DFT-r2SCAN gives GaP (gallium phosphide) in P42/mnm a principal component of the electric field gradient at the gallium site of 2.89 ×10²¹ V/m², an EFG asymmetry parameter η at the Ga site of 0.23, an absolute value of eQV_zz/h at the gallium nucleus of 11.9 MHz, a highest pure quadrupole resonance frequency of gallium of 6.02 MHz, a principal component of the electric field gradient at the phosphorus site of 0.102 ×10²¹ V/m² and an EFG asymmetry parameter η at the P site of 0.06.
r2SCAN+rVV10 gives NaCaInBr6 in P-31c an In–Br nearest-neighbor distance of 2.69 angstrom, a Ca–Br nearest-neighbor distance of 2.87 angstrom and a Na–Br nearest-neighbor distance of 2.97 angstrom.
DFT-r2SCAN predicts that the Ba-Pd-In compound BaPdIn3 in Cmcm has an unscreened plasma energy of the conduction electrons of 3.87 eV, a minimum principal-axis bare plasma energy ħω_p,min of 3.43 eV, an energy of the lowest plasmon mode of 10.35 eV, a localized surface plasmon resonance quality factor −ε_1/ε_2 at 633 nm of 0.64, a solar absorptance of an opaque sample of 38 % and a fraction of daylight transmitted by a 10-nm-thick film of 38 %.
r2SCAN+rVV10 predicts that Pt5Bi8I3 (platinum bismuth iodide) in C2/m has a Pt 5d projected DOS at the Fermi level (states/eV per Pt atom) of 0.14, a Bi 6s projected DOS at the Fermi level (states/eV per Bi atom) of 0.009, a Bi 6p projected DOS at the Fermi level (states/eV per Bi atom) of 0.28 and an I 5p projected DOS at the Fermi level (states/eV per I atom) of 0.23.